{"formula": "ZnTe (zinc telluride)", "case": "H interstitial defect neighboring a P-for-Te substitution, charge 0, C3v symmetry, local vibrational mode: the 5th highest of 7 found about its light atoms, mostly of atoms other than the defect's H and P, 2-fold degenerate, in a phonon gap", "xc": "r2SCAN meta-GGA", "remark": "the defect has a further local mode, which wasn't calculated", "fraction of the mode's kinetic energy on a Zn atom 2.35 Å from the defect's P atom (largest fraction among 3 such atoms)": 0.14, "kinetic energy fraction of the mode localized on the 2nd largest contributor of the 3 Zn neighbors at 2.35 Å from the defect P": 0.14, "fraction of the mode's kinetic energy on a Zn atom 2.35 Å from the defect's P atom (3rd largest fraction among 3 such atoms)": 0.14, "squared amplitude of the normalized mass-weighted eigenvector on a nearby Te atom (larger value of 2 such atoms)": 0.04, "modal KE fraction (nearby Te, lower value of 2)": 0.04}
{"formula": "bond-breaking step CH3OH* → CH2OH* + H* on oxygen-precovered molybdenum (110), 8.0 O nm⁻²", "case": "1.12 nm² cell", "xc": "rev-vdW-DF2", "remark": "this method missed its lab check on clean surfaces' barriers; any barrier to entering the layer is left out", "apparent activation barrier, referenced to the gas-phase reactant [eV]": 0.22}